1. Hf5Cr2N3 (space group R-3m): PBEsol+DMFT maximum long-time d-shell magnetic moment in the paramagnetic phase 3.614 μ_B, max. instantaneous d moment 3.866 μ_B
2. rhombohedral CdSiBr6 (space group R-3): MS2 (remark: doubtful) orientationally averaged effective hole mass (harmonic average) 1.342 m0
3. Y2Cu4Bi5 (space group I4/mmm): PET-OMAD-S (machine-learned potential) (remark: without LO-TO splitting) highest phonon wavenumber at q = 0 (without LO–TO splitting) 172 1/cm
4. monoclinic Nb2TaW6 (space group C2/m): PET-OMat-S (machine-learned potential) volume 16.8 Å^3/atom
5. monoclinic SrCaMg4O6 (space group C2/m), +1.5% biaxial strain in the (001) plane, other dimensions held: hybrid DFT (HSE06) average nearest-neighbor distance 2.122 Å, shortest center-to-vertex distance in the Ca coordination polyhedron 2.634 Å, largest Ca–ligand distance in the first coordination shell 2.671 Å
6. KFe2S2 (space group I4/mmm): DFT (r2SCAN) volume 16.9 Å^3/atom
7. orthorhombic NiPd3 (space group Cmmm): DFT (PBEsol) electronic density of states near the Fermi level (within about 0.2 eV) 1.679 states/eV per atom, average Fermi velocity 2.587 10⁵ m/s, spin polarization near the Fermi level -56.75 %, arithmetic mean of the Voigt and Reuss shear moduli 72.94 GPa, aggregate Young's modulus Y (VRH) 195.6 GPa, largest single-site spin moment (m_max) 0.917 μ_B
8. rhombohedral ZnCd3SeTe3 (space group R3m): PET-OMAD-S (machine-learned potential) bulk modulus B_0 43 GPa
9. tetragonal ordered Mg3Ga0.5Al0.5 (space group P4/mmm): DFT (r2SCAN) ρ 2.485 g/cm^3, average nearest-neighbor distance 3.053 Å, lattice parameter a 4.327 Å, length of lattice vector c 8.657 Å, average Ga-site bond length (12 nearest neighbors) 3.054 Å
10. rhombohedral Sc4RhAu2Ga (space group R-3m): MACE-MPA-0 (machine-learned potential) arithmetic mean of the Voigt and Reuss shear moduli 34.62 GPa, aggregate Young's modulus Y (VRH) 91.56 GPa, stiffness matrix element C11 137.9 GPa, stiffness matrix element C12 65.29 GPa, stiffness matrix element C13 52.91 GPa, stiffness matrix element C33 155.0 GPa
11. monoclinic Ga2Al3AsSb4 (space group Cm), +1% uniaxial strain along [010]: hybrid DFT (HSE06) largest Sb–ligand distance in the first coordination shell 2.678 Å, mean strain normal to the load axis -0.234 %
12. monoclinic lanthanum zirconate (space group C2/m): DD-PBE0 theoretical minimum direct band gap 6.559 eV
13. NiGe2 (space group Cmce), -1% biaxial strain in the (010) plane: DFT (PBEsol) volume 14.5 Å^3/atom
14. monoclinic MnCoPd2Ni2 (space group P2/m), +1.5% uniaxial strain along [010]: DFT (PBEsol) volume 12.3 Å^3/atom
15. rhombohedral CuGePSe (space group R3m), +1.5% biaxial strain in the (10-10) plane: DFT (PBEsol) volume 20.5 Å^3/atom
16. MgNi2O3 (space group Cmmm): optB88-vdW electronic density of states near the Fermi level (within about 0.2 eV) 0.785 states/eV per atom, spin polarization near the Fermi level -34.11 %, largest single-site spin moment (m_max) 0.271 μ_B
17. CsK2Au3Sb2 (space group R-3m): DFT (PBEsol) conduction-band effective mass 0.18 m0
18. monoclinic U2CoS5 (space group C2/c), +1.5% biaxial strain in the (001) plane: PET-OMat-S (machine-learned potential) strain energy 2.760 meV atom⁻¹, mean in-plane stress (negative in compression) 1.528 GPa
19. Ti2CoPd2Si4 (space group P-3m1), +0.8% uniaxial strain along [11-20]: hybrid DFT (HSE06) electronic density of states near the Fermi level (within about 0.2 eV) 0.479 states/eV per atom, strain energy 0.426 meV atom⁻¹, uniaxial stress σ (positive in tension) 0.934 GPa
20. trigonal WHfS2Te2 (space group P-3m1), -1% biaxial strain in the (0001) plane: r²SCAN+D3(BJ) lattice parameter a 3.282 Å, length of lattice vector c 28.15 Å, ρ 8.620 g/cm^3, average nearest-neighbor distance 2.666 Å, shortest center-to-vertex distance in the Hf coordination polyhedron 2.900 Å, largest Hf–ligand distance in the first coordination shell 2.900 Å
21. trigonal Sr6SbP5 (space group P31m), on the lattice of Ca6SbP5: DFT (PBEsol) theoretical minimum direct band gap 0.964 eV
22. YGaCl6 (space group Fm-3m): DFT (PBEsol) arithmetic mean of the Voigt and Reuss shear moduli 20.57 GPa, aggregate Young's modulus Y (VRH) 53.48 GPa, stiffness matrix element C11 105.2 GPa, stiffness matrix element C12 14.31 GPa, stiffness matrix element C44 11.31 GPa
23. rhombohedral CS14 (space group R-3m): TM conduction-band effective mass 0.67 m0
24. triclinic C14H4S12 (space group P-1), at 6 GPa: r²SCAN+D3(BJ) lowest optical phonon frequency at Γ (imaginary shown as negative) 74.55 1/cm